tetragonal MgY₂Ni₄Sn₃ (space group P4̄m2) was studied in r²SCAN+rVV10, where its computed band-gap energy equals 0.00 eV. orthorhombic HfCuGa₂ (space group Cmcm) (pressure: 8 GPa) was studied in HSE, where its computed band-gap energy equals 0.00 eV. Within r²SCAN+SOC, rhombohedral Zr₂GaB (space group R3̄m) (-1% (112̄0) biaxial strain) is found to have a computed band-gap energy of 0.00 eV. Within AM05, rhombohedral RbCrSe₂ (space group R3̄m) (UUDD spin arrangement) is found to have a computed band-gap energy of 0.91 eV. Within GGA-PBEsol, tetragonal CrPt₄Ni₃ (space group I4/mmm) (uniaxial ε_[001] = -3.6%, ε_⊥ = 0) is found to have a computed band-gap energy of 0.00 eV. Within BEEF-vdW, YNiS3 (space group Pnma) is found to have a computed band-gap energy of 0.00 eV. Within r²SCAN, monoclinic IrPt₂Ge₄ (space group C2/m) is found to have a computed band-gap energy of 0.00 eV. Within HSE, monoclinic La₄Fe₄AlGa (space group C2) is found to have a computed band-gap energy of 0.00 eV.